- In3BN2P2 (P3m1): DFT (r2SCAN) crystal density 5.417 g/cm³, average nearest-neighbour interatomic distance 2.045 Å, lattice constant a 3.590 Å, c-axis lattice parameter 12.22 Å, average distance from the In site to the atoms in its nearest-neighbour shell 2.191 Å
- tetragonal SrCaMo2O8 (I-4, tetragonal): DFT (r2SCAN) crystal density 4.490 g/cm³, average nearest-neighbour interatomic distance 1.898 Å, lattice constant a 5.323 Å, c-axis lattice parameter 11.68 Å, average bond length from Ca to its 8 closest atoms 2.497 Å, average bond length from Sr to its 8 closest atoms 2.559 Å
- Hf2Zr2Se4STe3 (Pm): r²SCAN+D3(BJ) crystal density 6.402 g/cm³, average nearest-neighbour interatomic distance 2.692 Å, lattice constant a 6.501 Å, cell parameter along the b axis 3.820 Å, c-axis lattice parameter 13.27 Å, β angle of the conventional unit cell 91.09 deg
- monoclinic BaSr3Zn2As2Sb2 (Pm, monoclinic): hybrid DFT (HSE06) crystal density 4.735 g/cm³, average nearest-neighbour interatomic distance 2.716 Å, lattice constant a 7.778 Å, cell parameter along the b axis 4.514 Å, c-axis lattice parameter 9.628 Å, β angle of the conventional unit cell 106.5 deg
- cubic YMgLa2 (Fm-3m, cubic): DFT (r2SCAN) crystal density 4.871 g/cm³, average nearest-neighbour interatomic distance 3.511 Å, lattice constant a 8.109 Å, average nearest-neighbor distance at the 8-coordinate Y site 3.511 Å
- hexagonal Ti4CuAlN2 (P-6m2, hexagonal): DFT (r2SCAN) crystal density 5.061 g/cm³, average nearest-neighbour interatomic distance 2.244 Å, lattice constant a 2.973 Å, c-axis lattice parameter 13.29 Å, average nearest-neighbor distance at the 12-coordinate Al site 2.895 Å
- monoclinic ZrTi3Se8 (Cm, monoclinic): DFT (PBEsol) crystal density 5.855 g/cm³, average nearest-neighbour interatomic distance 2.577 Å, lattice constant a 10.36 Å, cell parameter along the b axis 7.458 Å, c-axis lattice parameter 7.094 Å, β angle of the conventional unit cell 116.2 deg
- monoclinic Al2ScPd2 (C2/m, monoclinic): DFT (PBEsol) crystal density 6.285 g/cm³, average nearest-neighbour interatomic distance 2.561 Å, lattice constant a 7.946 Å, cell parameter along the b axis 4.551 Å, c-axis lattice parameter 4.749 Å, β angle of the conventional unit cell 106.4 deg
- tetragonal RbNaCaH4 (I4mm, tetragonal): DFT (r2SCAN) crystal density 1.915 g/cm³, average nearest-neighbour interatomic distance 2.313 Å, lattice constant a 4.385 Å, c-axis lattice parameter 13.76 Å, average nearest-neighbor distance at the 9-coordinate Na site 2.965 Å
- triclinic SnSi5C6 (P1, triclinic): DFT (PBEsol) crystal density 3.960 g/cm³, average nearest-neighbour interatomic distance 1.771 Å, lattice constant a 5.501 Å, cell parameter along the b axis 5.543 Å, c-axis lattice parameter 5.601 Å, average bond length from Si to its 2 closest atoms 1.921 Å
- LuScIn2N4 (R-3m): DFT (r2SCAN) crystal density 8.349 g/cm³, average nearest-neighbour interatomic distance 2.316 Å, lattice constant a 3.315 Å, c-axis lattice parameter 31.69 Å, average nearest-neighbor distance at the 6-coordinate Lu site 2.334 Å
- TaPdIn (Cmcm): DFT (r2SCAN) crystal density 12.60 g/cm³, average nearest-neighbour interatomic distance 2.756 Å, lattice constant a 4.334 Å, cell parameter along the b axis 11.63 Å, c-axis lattice parameter 4.203 Å, average nearest-neighbor distance at the 13-coordinate Ta site 3.008 Å
- cubic ZrPtPb (F-43m, cubic): DFT (r2SCAN) crystal density 12.12 g/cm³, average nearest-neighbour interatomic distance 2.801 Å, lattice constant a 6.468 Å, average nearest-neighbor distance at the 4-coordinate Pb site 2.801 Å
- orthorhombic BaSrCdF6 (Imm2, orthorhombic): DFT (r2SCAN) crystal density 5.141 g/cm³, average nearest-neighbour interatomic distance 2.417 Å, lattice constant a 4.114 Å, cell parameter along the b axis 5.838 Å, c-axis lattice parameter 12.14 Å, average nearest-neighbor distance at the 8-coordinate Cd site 2.399 Å
- monoclinic Hf2H4Se3S (Cm, monoclinic): r²SCAN+D3(BJ) crystal density 5.069 g/cm³, average nearest-neighbour interatomic distance 1.860 Å, lattice constant a 18.28 Å, cell parameter along the b axis 3.727 Å, c-axis lattice parameter 6.443 Å, β angle of the conventional unit cell 109.9 deg
- rhombohedral WZrTe4 (R3m, rhombohedral): r²SCAN+rVV10 crystal density 7.751 g/cm³, average nearest-neighbour interatomic distance 2.817 Å, lattice constant a 3.729 Å, c-axis lattice parameter 41.91 Å, average nearest-neighbor distance at the 6-coordinate Zr site 2.875 Å